Simulation summary

| Formula | Space group | Theory | Ionisation energy of a hydrogen-like donor [meV] | Effective donor Bohr radius aD [angstrom] | Static permittivity εs in the screened Coulomb potential of a point charge |
|---|---|---|---|---|---|
| HgCd2Se2S | Cmc21, orthorhombic | r²SCAN+rVV10 | 6.7 | 86.9 | 12.4 |
| NaDySe2 | R-3m | r²SCAN+rVV10 | 64.79 | 8.8 | 12.7 |
| LaZrO2N | Pnma, orthorhombic | r2SCAN | 2.48 | 43.1 | 68.2 |
| cadmium metastannate | Pnma, orthorhombic | r2SCAN | 6.7 | 49.2 | 22.3 |
| Li4BaSb2 | R-3m | r²SCAN+rVV10 | 31.8 | 14.2 | 15.7 |
| CdZn3In2Al2As4S4 | P1, triclinic | r2SCAN | 16.0 | 41.4 | 10.9 |
| CsAg2I3 | P21, monoclinic | r2SCAN | 71.2 | 12.2 | 9.3 |
| SrGa6Al6O19 | P63mc | r2SCAN | 44.5 | 12.9 | 12.4 |